First-principles data

monoclinic Ga11SiO18 in Cm by DFT-r2SCAN => transparency bandwidth above the lowest plasmon energy 4.56 eV, hyperbolic bandwidth 0.00 eV, chroma √(a*² + b*²) 12, L* colour parameter 23, CIE a* -4, CIELAB b* -11
hexagonal barium scandium telluride (Ba3ScTe5) in P63/mcm by r2SCAN+rVV10 => transparency bandwidth above the lowest plasmon energy 0.00 eV, hyperbolic bandwidth 0.79 eV, chroma √(a*² + b*²) 4, L* colour parameter 59, CIE a* -2, CIELAB b* -4